With r²SCAN+U+rVV10, we obtain for C4H10CoKN2O7 (space group P2/c, No. 13) a calculated min. direct gap of 3.87 eV. With DFT-r2SCAN, we obtain for RbKLiAlF6 (space group R-3m) a calculated min. direct gap of 8.54 eV.